Simulation summary

monoclinic InBAlN₃ (space group P2₁); r2SCAN; mean electron mass: 0.38 electron masses
spinel CdIn₂O₄; LDA; mean electron mass: 0.16 electron masses
trigonal MgGe₃Zn₂O₆ (space group P3m1), using the MgSn₃Zn₂O₆ cell parameters; r²SCAN+rVV10; mean electron mass: 0.50 electron masses
orthorhombic BaSrHfZrO₆ (space group Pmmm); r2SCAN; mean electron mass: 0.51 electron masses
monoclinic magnesium cadmium zinc oxide MgCdZnO₃ (space group P2₁), +3% (001) biaxial strain, out-of-plane dimension fixed; vdW-DF-C09; mean electron mass: 0.19 electron masses
YLuSi2O7 (space group C2), -1.6% uniaxial strain along [001]; TPSS; mean electron mass: 0.49 electron masses
GaScInN3 (space group P3m1); PBE; mean electron mass: 0.17 electron masses
orthorhombic TaSbO₅ (space group Amm2), -1.6% uniaxial deformation along [010]; PBEsol; mean electron mass: 0.47 electron masses
rhombohedral indium gallium aluminum oxide In₃GaAl₄O₁₂ (space group R3), pressure: 10 GPa; PBEsol; mean electron mass: 0.32 electron masses
cubic TiSiO₄ (space group F4̄3m); PBEsol+U; mean electron mass: 3.87 electron masses
tetragonal Li₄SrSe₂Br₂ (space group P4/mmm), +0.75% uniaxial deformation along [110]; PBE; mean electron mass: 0.44 electron masses
AlBN2 (space group P-4m2), -1% biaxial strain in the (100) plane; r2SCAN; mean electron mass: 0.41 electron masses
SrPbSnTiO6 (space group I-4), -1.5% biaxial strain in the (100) plane; LDA (remark: doubtful); mean electron mass: 1.08 electron masses
rhombohedral Cu₃TeS₃Cl (space group R3m); LDA; mean electron mass: 0.34 electron masses
tetragonal Hf₂GeSiO₈ (space group I4̄m2); r2SCAN; mean electron mass: 0.59 electron masses
rhombohedral aluminum zinc indium oxide AlZnInO₄ (space group R3m); PBE; mean electron mass: 0.24 electron masses
cubic zirconium cobalt phosphide ZrCoP (space group F4̄3m); PBE (remark: doubtful); mean electron mass: 2.48 electron masses
trigonal Ga₂YBN₄ (space group P3m1); r²SCAN+rVV10; mean electron mass: 0.52 electron masses
antifluorite K₂SnCl₆; optB88-vdW; mean electron mass: 0.46 electron masses
HfGeSiSe6 (space group P2); PBE; mean electron mass: 0.49 electron masses
Zn3SSeTe (space group Imm2); optB88-vdW; mean electron mass: 0.11 electron masses
trigonal ordered In₀.₂₅Ga₀.₇₅S (space group P3m1); r²SCAN+rVV10; mean electron mass: 0.56 electron masses
tetragonal indium aluminum oxide InAlO₃ (space group I4/mcm); LDA; mean electron mass: 0.23 electron masses
tetragonal lanthanum yttrium scandium oxide LaYSc₂O₆ (space group P4/mmm); r2SCAN; mean electron mass: 0.63 electron masses